DFT results

* NiPd3 in No. 139: HSE03 calculated band gap 0.00 eV
* InCuNi2 in No. 119, (100) slab, 7.5 Å thick film: PBEsol calculated band gap 0.00 eV
* CoNiCu2 in R-3m, (11-20) surface, 6.2 Å film: HISS calculated band gap 0.00 eV
* HgCu2SiS4 in No. 121, (100) slab, 8.1 Å thick film: HSEsol+SOC calculated band gap 0.00 eV
* ZnMg2Si in No. 38: HISS calculated band gap 0.00 eV
* Al2Zn3Mg2, thin film exposing the (010) face, approximately 10 Å thick, indexed in the unit cell of the ordered structure: r²SCAN calculated band gap 0.00 eV
* InZnCsP2 in No. 12: PBEsol calculated band gap 0.75 eV
* GaAgMg2Se3S in No. 8: HSE06 calculated band gap 2.71 eV
* GaAlS3 in No. 9: HSE06 calculated band gap 3.96 eV
* ScCa2O3, thin film exposing the (001) face, ~10 Å slab cut parallel to {110} of the cubic parent structure, with Mg occupying the outermost Ca sites: HSE06 calculated band gap 0.00 eV
* Au2Ga2Sn in P63/mmc: HISS calculated band gap 0.00 eV
* TiPdNiGa in F-43m: HSE06 calculated band gap 0.00 eV
* YZrZn2 in P4/mmm, (110) surface, 7.2 Å film: PBEsol calculated band gap 0.00 eV
* Ni3Rh2 in No. 71, (001) slab, 19.2 Å thick film: HSE06 calculated band gap 0.00 eV
* IrSbP in No. 14: TASK calculated band gap 1.12 eV
* MgAg2TiS4 in I-4: HLE17 calculated band gap 1.57 eV
* PtNb4Ta5, thin film exposing the (110) face, ~9 Å slab cut parallel to {110} of the cubic parent structure, with V occupying the outermost Nb sites: PBEsol calculated band gap 0.00 eV
* MoSTe in No. 59, two-dimensional crystal, 2-layer-thick film: rev-vdW-DF2 calculated band gap 1.01 eV
* Cu2Pt in No. 141, (001) slab, 5.6 Å thick film: HSE06 calculated band gap 0.00 eV
* SnNbTa in No. 107: r2SCAN-L calculated band gap 0.00 eV
* TiCr2S6 in C2/m: HSE06 calculated band gap 0.00 eV
* CuAu3 in No. 166, (11-20) slab, 8.5 Å thick film: WC calculated band gap 0.00 eV; vs observed: bulk CuAu3 (ordered L1_2, Pm-3m): band gap 0 eV (metallic, no gap)
* WAu in Pm-3m, (110) surface, 4.5 Å film: r²SCAN calculated band gap 0.00 eV
* Sn2In4Au3 in No. 119, (100) slab, 7.0 Å thick film: PBEsol calculated band gap 0.00 eV